Calculated properties

r2SCAN gives Re4FeSi3 (I4/mcm) a net spin moment of 0.26 μB/atom. HISS gives K on the Ta site (K_Ta) in Ta2Si (ditantalum silicide) (I4/mcm, No. 140) (substitution level 1/16) an average DOS within approximately ±0.4 eV of the Fermi level of 0.378 states/eV per atom. HSE06 predicts that the (101) surface of RbCaF3 (P4/mbm) (14.5 Å film) has an average nearest-neighbor distance ⟨d_NN⟩ of 2.310 angstrom, a separation of the film's two opposite outermost atomic planes of 15.46 angstrom and a shortest interatomic contact of 2.058 angstrom. PBEsol gives SnGe2SiTe5S3 (P1) (remark: doubtful) a harmonic mean of the directional hole effective masses of 0.700 mₑ. LDA predicts that a (110)-oriented Rh4Ir surface (I4/m, No. 87) (thickness t = 4.2 Å) has an average DOS within approximately ±0.2 eV of the Fermi level of 2.326 states/eV per atom. r2SCAN+rVV10 gives VNbO5 (P21/m, No. 11) (remark: doubtful) a conduction-band effective mass of 1.16 mₑ. r2SCAN predicts that a (10-11)-oriented hexagonal germanium(IV) oxide surface (thickness t = 3.4 Å) has a conduction band minimum below the vacuum level of 5.86 eV. r2SCAN predicts that SnTaTi2 (P4/mmm, No. 123) has a mean atomic volume of 18.1 Å3/atom. HSE12 gives CaLiSb (Pnma, No. 62) a calculated minimum direct band gap of 1.310 eV and a median energy of optical transitions of 3.968 eV. PBEsol predicts that a neutral vacancy on the Sb sublattice (V_Sb) (site 7 of 7) in Al6GaSb7 (R3m, No. 160) (42-atom simulation cell) (remark: doubtful) has a M_tot per cell of 0.162 Bohr magnetons and a largest local spin magnetic moment μ_spin of 0.021 Bohr magnetons. HSE06 gives a neutral B vacancy (site 1 of 2) in CaAlB3O7 (Cmme) (48-atom cell) a mean outward displacement of first-shell atoms from the defect site of 0.134 angstrom and a maximum atomic displacement in the host lattice of 0.154 angstrom. rSCAN predicts that Mg3Y3PtCu2 (P-62m) (remark: doubtful: it includes the strain energy of another functional's geometry) has an enthalpy of formation of -0.46 eV atom⁻¹.